DFT results

mBJ gives a neutral N interstitial in Zr₃Si₃N₈ [R3] (28-atom cell) (remark: doubtful) a total spin moment per cell of 1 μB.